Computed values

crystal; symmetry; system; method; remark; result
Nb3GeN; Cmcm, orthorhombic; -; DFT-PBEsol; -; D(E) averaged from about 0.2 eV below to about 0.2 eV above EF 0.491 states/eV per atom
CaCu2Sn2; P4/nmm; -; DFT-HSE06; -; D(E) averaged from about 0.2 eV below to about 0.2 eV above EF 0.338 states/eV per atom
AgAuS2; C2/m, monoclinic; (010) biaxial strain, ε = +1.5%; rev-vdW-DF2; -; "D(E) averaged from about 0.2 eV below to about 0.2 eV above EF 0.112 states/eV per atom; E_strained − E_unstrained 1.597 meV per atom; half-trace of the in-plane stress tensor (compression negative) 0.909 GPa"
TiMoReS6; P3m1, trigonal; lattice parameters set to TiMoReSe6 values; rVV10; doubtful; "D(E) averaged from about 0.2 eV below to about 0.2 eV above EF 0.496 states/eV per atom; spin polarization ratio near the Fermi energy 15.90 %; maximum atom-resolved spin moment 0.087 μ_B"
Rh2NiCuAl4; Amm2, orthorhombic; -; DFT-HSE06; -; D(E) averaged from about 0.2 eV below to about 0.2 eV above EF 0.265 states/eV per atom
NbMoTi6; P4/mmm, tetragonal; -; DFT (LDA); -; D(E) averaged from about 0.2 eV below to about 0.2 eV above EF 1.631 states/eV per atom
SrIrGe3; I4mm, tetragonal; +1.5% strain applied along the [110] axis; vdW-DF3-opt2; -; D(E) averaged from about 0.2 eV below to about 0.2 eV above EF 0.342 states/eV per atom
Cd3SnSeTe3; R3m; on the lattice of Mg3SnSeTe3; DFT (LDA); -; D(E) averaged from about 0.2 eV below to about 0.2 eV above EF 0.180 states/eV per atom
Ir3InB; R-3m; -; DFT-PBEsol; -; D(E) averaged from about 0.2 eV below to about 0.2 eV above EF 0.620 states/eV per atom
ReMoPAs3; Cm, monoclinic; -; DFT-HSE06; -; D(E) averaged from about 0.2 eV below to about 0.2 eV above EF 0.384 states/eV per atom
BaTiP2; R-3m, rhombohedral; lattice parameters set to BaHfP2 values; DFT-r2SCAN; -; "D(E) averaged from about 0.2 eV below to about 0.2 eV above EF 0.213 states/eV per atom; avg. Fermi velocity vF 4.355 10⁵ m/s"
Gd3Si2; P4/mbm; -; PBEsol+SOC; -; "D(E) averaged from about 0.2 eV below to about 0.2 eV above EF 0.853 states/eV per atom; maximum atom-resolved spin moment 6.924 μ_B; largest magnitude of the atomic orbital moment μL 0.029 μ_B"
YbNi2As2; I4/mmm, tetragonal; (100) biaxial strain, ε = -1%; DFT-PBEsol; doubtful: the average over energy may be far from the value at the Fermi level itself, and can even change the other way; D(E) averaged from about 0.2 eV below to about 0.2 eV above EF 0.940 states/eV per atom
Sb3GaN4; P3m1, trigonal; lattice parameters set to In3GaN4 values; r2SCAN+rVV10; -; D(E) averaged from about 0.2 eV below to about 0.2 eV above EF 0.409 states/eV per atom
TaZr2S2Se4; P3m1; on the lattice of TaMo2S2Se4; r2SCAN-L; -; D(E) averaged from about 0.2 eV below to about 0.2 eV above EF 0.470 states/eV per atom
B2 PdCu; -; -; mBEEF; -; "D(E) averaged from about 0.2 eV below to about 0.2 eV above EF 0.916 states/eV per atom; avg. Fermi velocity vF 3.176 10⁵ m/s"